Calculated properties

According to r²SCAN+SOC, CuS3ScSn (space group P21/m, No. 11) has a valence spin splitting of 0.00 meV, a valence spin splitting coefficient α of 0.00 eV Å, a conduction spin splitting of 0.00 meV and a conduction spin splitting coefficient α of 0.00 eV Å.

At the r²SCAN+SOC level, ordered Na0.5Li0.5CaCl3 (space group R3, No. 146) shows a valence spin splitting of 0.00 meV and a conduction spin splitting of 0.00 meV.

At the r²SCAN+SOC level, KLa2NbO6 (space group C2/m, No. 12) shows a valence spin splitting of 0.00 meV, a valence spin splitting coefficient α of 0.00 eV Å, a conduction spin splitting of 0.00 meV and a conduction spin splitting coefficient α of 0.00 eV Å.

At the r²SCAN+SOC level, Ga7Te10 (space group R32, No. 155) shows a valence spin splitting of 13 meV, a valence spin splitting coefficient α of 0.14 eV Å, a conduction spin splitting of 31 meV and a conduction spin splitting coefficient α of 0.39 eV Å.

At the r²SCAN+SOC level, C15H10BrClO2S (space group P-1, No. 2) shows a valence spin splitting of 0.00 meV, a valence spin splitting coefficient α of 0.00 eV Å, a conduction spin splitting of 0.00 meV and a conduction spin splitting coefficient α of 0.00 eV Å.

At the r²SCAN+SOC level, C8H2I3NO4Pb (space group P31, No. 144) shows a valence spin splitting of 0.00 meV and a conduction spin splitting of 8 meV.

According to r²SCAN+SOC, TlIn2Br3 (space group P21/m) has a valence spin splitting of 0.00 meV, a valence spin splitting coefficient α of 0.00 eV Å, a conduction spin splitting of 0.00 meV and a conduction spin splitting coefficient α of 0.00 eV Å.

According to r²SCAN+SOC, AgF6LiZr (space group P-31c, No. 163) has a valence spin splitting of 0.00 meV, a valence spin splitting coefficient α of 0.00 eV Å, a conduction spin splitting of 0.00 meV and a conduction spin splitting coefficient α of 0.00 eV Å.